Simulation summary

LiNpZrSe$_4$ (Imma, No. 74) | HSE | theoretical E$_g$^dir: 0.40 eV
CaLa$_3$Sn$_2$ (Ibam, No. 72) | r²SCAN | bulk modulus B$_0$: 45 GPa
Sr$_3$MgNb$_2$O$_9$ (P-3m1, No. 164) | r²SCAN | B/G: 1.67 | P-wave velocity V$_P$: 7.14 km s⁻¹ | shear wave velocity: 4.12 km s⁻¹ | average speed of sound: 4.57 km s⁻¹ | Debye temperature: 581 K | minimum lattice thermal conductivity: 1.6 W/m-K
LiSrP (P-6m2, No. 187) | r²SCAN | ⟨V$_{Bader}$⟩(Li): 3.7 Å^3 | ⟨V$_{Bader}$⟩(Sr): 21.0 Å^3 | ⟨V$_{Bader}$⟩(P): 42.8 Å^3
VB$_3$ (Amm2, No. 38) | r²SCAN | absorption cross section per unit volume of a small sphere in water from 400 to 700 nm: 16 μm²/μm³ | absorption cross section per unit volume of a small sphere in water from 700 to 1350 nm: 4.6 μm²/μm³
BaNi$_2$Bi$_2$ (C2/m, No. 12) | r²SCAN | average Bader charge of Ba: 1.27 e | average Bader charge of Ni: -0.29 e | average Bader charge of Bi: -0.34 e
K$_2$HoScS$_4$ (P2/m, No. 10) | r²SCAN (remark: 4f levels left out) | E_above_hull: 9 meV atom⁻¹ | theoretical density: 3.56 g/cc
NaTiO$_2$ (C2/m, No. 12) | HSE | max abs(m) in Ti atomic spheres: 0.69 μB